DFT results

With r2SCAN, we obtain for an In atom (bonded to 7 O; to 6 O without the defect; 3.11 Å from the defect) at interstitial H (charge +1; as a hydroxyl; nearest metals Zn at 2.5 Å, In at 2.6 Å, In at 2.6 Å, In at 2.7 Å and Ga at 2.9 Å) in low-density amorphous InGaZnO4 (5.53 g/cm³) (remark: such values missed their lab check, which had only other elements; a learned potential made the glass) a C_Q (e²qQ/h) of ¹¹⁵In of 216 MHz and a quadrupolar asymmetry parameter ηQ of 0.66.